[DFT-r2SCAN] O3 Pb1 Zr1 (Amm2, #38): D_calc = 7.84 g/cm^3, energy relative to competing phases = 38 meV per atom, cohesive energy = 6.09 eV/atom [observed: O3 Pb1 Zr1 (Pbam): density 8.3 g/cm³]
[DFT-r2SCAN] Ni1 Pt3 Si2 (P-4m2, #115): D_calc = 14.05 g/cm^3, cohesive energy = 5.80 eV/atom, total DOS at the Fermi energy = 0.113 per eV per atom
[DFT-PBEsol] C3 Hf4 O1 (Pm-3m, #221): D_calc = 13.25 g/cm^3, energy relative to competing phases = 46 meV per atom, total DOS at the Fermi energy = 0.22 per eV per atom
[r²SCAN+rVV10] Ag2(AsF6)F (Fd-3m): D_calc = 5.24 g/cm^3, energy relative to competing phases = 17 meV per atom, cohesive energy = 3.46 eV/atom
[DFT-r2SCAN] Cd2As2Te (P2221): D_calc = 5.44 g/cm^3, energy relative to competing phases = 85 meV per atom, cohesive energy = 2.26 eV/atom
[r²SCAN+rVV10] Ge1 I2 (P6_3/m, #176): D_calc = 3.30 g/cm^3, energy relative to competing phases = 98 meV per atom, cohesive energy = 2.53 eV/atom [observed: Ge1 I2 (P-3m1): cohesive energy 2.31 eV per atom (heats of formation)]
[DFT-r2SCAN] K3IrO4 (I4/mmm): D_calc = 4.42 g/cm^3, cohesive energy = 4.02 eV/atom
[DFT-r2SCAN] Eu1 N1 Nd1 O1 (P4/mmm, #123): D_calc = 8.21 g/cm^3, energy relative to competing phases = 19 meV per atom, total DOS at the Fermi energy = 0.57 per eV per atom
[r²SCAN+rVV10] F16 Ge2 Hf1 Mo1 O2 Te3 (C2, #5): D_calc = 4.96 g/cm^3, energy relative to competing phases = 39 meV per atom, cohesive energy = 4.47 eV/atom
[BEEF-vdW] C3 Ca20 O42 Si8 (P1, #1): D_calc = 2.84 g/cm^3
[r²SCANh] Ag1 S16 Tl1 Zn14 (P-4m2, #115): D_calc = 4.46 g/cm^3
[DFT-r2SCAN] Fe3 Ge2 Y1 (P6/mmm, #191): D_calc = 7.20 g/cm^3, cohesive energy = 4.61 eV/atom, total DOS at the Fermi energy = 0.262 per eV per atom
[DFT-r2SCAN] Ir3 Pd21 Y8 (Fm-3m, #225): D_calc = 10.70 g/cm^3, energy relative to competing phases = 60 meV per atom, cohesive energy = 5.18 eV/atom, total DOS at the Fermi energy = 0.51 per eV per atom
[r²SCAN+D4] alpha-GeTe (R3m): D_calc = 5.94 g/cm^3, energy relative to competing phases = 20 meV per atom [observed: density 6.14 g/cm³]
[r²SCAN+rVV10] O4 Se1 Te1 (P2_1, #4): D_calc = 5.32 g/cm^3, cohesive energy = 3.68 eV/atom [observed: O4 Se1 Te1 (Cc): density 4.927 g/cm³ (X-ray diffraction)]
[optB86b-vdW] Be1 I32 In8 Sr3 (Cm, #8): D_calc = 4.54 g/cm^3, energy relative to competing phases = 54 meV per atom